Simulation summary

Crystal & Symmetry & System & Functional & Remark & Result \\
\hline
interstitial H near the interface of amorphous HfO2 on amorphous SiO2 & - & 0.4 Å into the amorphous SiO2 from interface 2, bonded to 1 O at charge +1, bonded to 1 Si at charge -1 & HSE & one site in one model; a metastable level; the H stays a proton, with its electrons on the stack's own atoms; not converged with the cell's size; its depth differs with its charge; this method missed its lab check; includes rebonding & offset ΔQ of the potential energy minima in the configuration coordinate diagram, 0/-1 15.0 amu^½ Å \\
m-hafnium oxide & - & chromium-for-hafnium substitution, net spin 2 μB at charge 0 and 3 μB at charge -1 & r²SCAN & - & generalized coordinate change ΔQ, charge states 0/-1 2.02 amu^½ Å; largest shift in atomic position between the relaxed 0 and -1 charge states 0.12 Å \\
beta-silicon nitride & - & antimony-for-nitrogen substitution, on the N site with 3 Si neighbours at a mean 1.74 Å, net spin 1 μB at charge +1 and 0 μB at charge 0 & HISS & it has rearranged away from the named sites; one charge is never the lowest (negative U) & generalized coordinate change ΔQ, charge states +1/0 2.53 amu^½ Å; largest shift in atomic position between the relaxed +1 and 0 charge states 0.37 Å \\
diamond cubic silicon & - & bismuth-vacancy complex, net spin 2 μB at charge +1 and 1 μB at charge 0 & HSE & the spin is unsure; may be a broken-symmetry spin state & generalized coordinate change ΔQ, charge states +1/0 1.73 amu^½ Å; largest shift in atomic position between the relaxed +1 and 0 charge states 0.17 Å \\
4H-SiC & P63mc & interstitial B, net spin 1 μB at charge 0 and 0 μB at charge -1 & HSE & one charge is never the lowest (negative U) & generalized coordinate change ΔQ, charge states 0/-1 2.04 amu^½ Å; largest shift in atomic position between the relaxed 0 and -1 charge states 0.34 Å \\
β-gallium oxide & C2/m, #12 & nitrogen interstitial defect, net spin 1 μB at charge 0 and 0 μB at charge -1, in a metastable form at charge -1 & DD-r²SCAN & - & generalized coordinate change ΔQ, charge states 0/-1 3.23 amu^½ Å; largest shift in atomic position between the relaxed 0 and -1 charge states 0.41 Å \\
bixbyite indium oxide & Ia-3, #206 & complex of a missing oxygen atom and a hydrogen interstitial defect, net spin 1 μB at charge +2 and 0 μB at charge +1, in a metastable form at charge +2 & DD-r²SCAN & one charge is never the lowest (negative U); the pair isn't bound at some charges & generalized coordinate change ΔQ, charge states +2/+1 4.49 amu^½ Å; largest shift in atomic position between the relaxed +2 and +1 charge states 1.72 Å \\
zinc-blende GaAs & F-43m & vacancy of Ga, net spin 3 μB at charge 0 and 2 μB at charge -1 & r²SCAN & the spin is unsure & generalized coordinate change ΔQ, charge states 0/-1 3.31 amu^½ Å; largest shift in atomic position between the relaxed 0 and -1 charge states 0.25 Å \\
α-quartz silica & P3₂21, #154 & cadmium-for-silicon substitution, net spin 0 μB at charge 0 and 1 μB at charge -1 & HSE & it has rearranged away from the named sites & generalized coordinate change ΔQ, charge states 0/-1 16.26 amu^½ Å; largest shift in atomic position between the relaxed 0 and -1 charge states 1.73 Å \\
wurtzite gallium nitride & - & gallium–nitrogen divacancy, net spin 1 μB at charge -1 and 0 μB at charge -2 & HSE & - & generalized coordinate change ΔQ, charge states -1/-2 1.71 amu^½ Å; largest shift in atomic position between the relaxed -1 and -2 charge states 0.11 Å \\
α-Al2O3 & R-3c & interstitial O, net spin 2 μB at charge +2 and 1 μB at charge +1 & r²SCAN & the same atoms are lower as another defect; the spin is unsure; one charge would lose its carrier to a band & generalized coordinate change ΔQ, charge states +2/+1 1.20 amu^½ Å; largest shift in atomic position between the relaxed +2 and +1 charge states 0.16 Å \\
zinc-blende SiGe & F-43m & Ta on Si's site, an ordered alloy, net spin 1 μB at charge 0 and 2 μB at charge -1 & r²SCAN & - & generalized coordinate change ΔQ, charge states 0/-1 0.81 amu^½ Å; largest shift in atomic position between the relaxed 0 and -1 charge states 0.02 Å \\
IGZO (InGaZnO₄) & P2/m, #10 & complex of a fluorine interstitial defect and a hydrogen interstitial defect, with its cations ordered, net spin 1 μB at charge +1 and 0 μB at charge 0 & HSE & the same atoms are lower as another defect & generalized coordinate change ΔQ, charge states +1/0 3.59 amu^½ Å; largest shift in atomic position between the relaxed +1 and 0 charge states 0.28 Å \\
hydrogen interstitial near the heterointerface of an amorphous HfO₂ film on amorphous In₃GaZn₂O₈ & - & 6.2 Å into the amorphous HfO2 from interface 2, bonded to 1 O at charge +1, bonded to 3 Hf at charge -1 & HSE & one site in one model; one charge is only metastable; this method missed its lab check; includes rebonding & offset ΔQ of the potential energy minima in the configuration coordinate diagram, +1/-1 15.6 amu^½ Å \\
cubic indium phosphide & F-43m, #216 & iridium-for-indium substitution, net spin 0 μB at charge +2 and 1 μB at charge +1 & HSE & - & generalized coordinate change ΔQ, charge states +2/+1 2.46 amu^½ Å; largest shift in atomic position between the relaxed +2 and +1 charge states 0.12 Å \\